DFT results

Formula & Symmetry & Method & Result \\
\hline
Cu$_{2}$Si$_{2}$Y & #139 & r2SCAN & density 5.81 g/cm3; formation energy with respect to competing phases -100 meV atom⁻¹; energy of cohesion 4.88 eV/atom; Fermi-level density of states 0.23 per eV per atom \\
YAgCr2O8 & I-4 & r2SCAN+U & relative weight of four-phonon processes in the scattering of heat-conducting phonons at room temperature (r2SCAN+U Boltzmann transport) 10.6 % \\